r2SCAN+U+rVV10 gives chromium oxide bromide (Pmmn, No. 59) a shortest Cr–O distance of 1.98 Å and a shortest Cr–Br distance of 2.47 Å. r2SCAN predicts that Ca2GaNbO6 (C2/m) has a shortest Ga–O distance of 1.97 Å, a shortest Nb–O distance of 1.98 Å and a shortest Ca–O distance of 2.32 Å. r2SCAN predicts that LaMg6Ag6 (Immm, No. 71) has a distance between nearest silver atoms of 2.77 Å, a shortest Mg–Ag distance of 2.82 Å, a distance between nearest magnesium atoms of 2.98 Å and a shortest La–Mg distance of 3.32 Å. r2SCAN gives Zr3MnB7 (Cmcm, No. 63) a distance between nearest boron atoms of 1.76 Å, a shortest Mn–B distance of 2.22 Å and a shortest Zr–B distance of 2.49 Å. r2SCAN gives YFe6Al6 (Immm, No. 71) a distance between nearest iron atoms of 2.48 Å, a shortest Fe–Al distance of 2.53 Å and a shortest Y–Al distance of 2.91 Å. r2SCAN gives PuGeON (Pmmn, No. 59) a shortest Ge–N distance of 2.02 Å and a shortest Pu–O distance of 2.21 Å. r2SCAN gives YZn3As3 (Ama2, No. 40) a shortest Zn–As distance of 2.36 Å and a shortest Y–As distance of 2.92 Å. r2SCAN+rVV10 gives RbTl3Br4 (Cmmm, No. 65) a shortest Tl–Br distance of 3.30 Å and a shortest Rb–Br distance of 3.35 Å. r2SCAN predicts that Zr5Pb3Sn (P6_3/mcm, No. 193) has a shortest Zr–Sn distance of 2.90 Å, a shortest Zr–Pb distance of 3.00 Å and a distance between nearest zirconium atoms of 3.01 Å. r2SCAN gives TlIn2IO8 (Cmmm, No. 65) a shortest I–O distance of 1.88 Å, a shortest Tl–O distance of 2.05 Å and a shortest In–O distance of 2.13 Å. r2SCAN predicts that La5Ir4Sn10 (P4/mbm, No. 127) has a shortest Ir–Sn distance of 2.65 Å and a shortest La–Sn distance of 3.19 Å. r2SCAN gives YCuGa6 (P4/mmm) a distance between nearest gallium atoms of 2.37 Å, a shortest Cu–Ga distance of 2.52 Å and a shortest Y–Ga distance of 3.29 Å. r2SCAN+rVV10 gives C13H15Fe2O6PS2 (P-1, No. 2) a shortest H–C distance of 1.09 Å, a shortest C–O distance of 1.15 Å, a shortest Fe–C distance of 1.73 Å, a shortest C–P distance of 1.81 Å and a shortest C–S distance of 1.86 Å. r2SCAN+rVV10 predicts that ZrP2Se7 (Fddd, No. 70) has a shortest P–Se distance of 2.17 Å and a shortest Zr–Se distance of 2.77 Å. r2SCAN predicts that Ag2SbTeSe4 (C2/c, No. 15) has a shortest Ag–Se distance of 2.63 Å, a shortest Te–Se distance of 2.80 Å and a shortest Sb–Se distance of 2.90 Å. r2SCAN gives Mg5RhAu (P4/mmm) a shortest Mg–Rh distance of 2.68 Å, a distance between nearest magnesium atoms of 2.84 Å and a shortest Mg–Au distance of 2.92 Å. r2SCAN gives Y5Ga2Te (I4/mcm, No. 140) a distance between nearest gallium atoms of 2.81 Å, a shortest Y–Ga distance of 3.04 Å and a shortest Y–Te distance of 3.27 Å. r2SCAN gives MgZrPdAg (F-43m, No. 216) a shortest Mg–Ag distance of 2.87 Å, a shortest Mg–Pd distance of 2.87 Å and a shortest Zr–Pd distance of 2.87 Å. r2SCAN predicts that lithium persulfide (P4_2/mnm, No. 136) has a distance between nearest sulfur atoms of 2.11 Å and a shortest Li–S distance of 2.45 Å. r2SCAN+rVV10 gives RbPuVS4 (P2_1/m, No. 11) a shortest V–S distance of 2.16 Å, a shortest Pu–S distance of 2.81 Å and a shortest Rb–S distance of 3.26 Å. r2SCAN+U predicts that La3Mn4CmO12 (Pm, No. 6) has a shortest Mn–O distance of 1.94 Å, a nearest-neighbour distance d(Cm–O) of 2.35 Å and a shortest La–O distance of 2.41 Å. r2SCAN+U gives Ca5Cr3O13 (P1, No. 1) a shortest Cr–O distance of 1.63 Å and a shortest Ca–O distance of 2.14 Å. r2SCAN+U gives Tl2PbPu3O12 (P-1, No. 2) a shortest Pu–O distance of 1.79 Å, a shortest Tl–O distance of 2.66 Å and a shortest Pb–O distance of 2.75 Å. r2SCAN predicts that Fe2Zn (P-3m1, No. 164) has a distance between nearest iron atoms of 2.46 Å and a distance between nearest zinc atoms of 2.49 Å.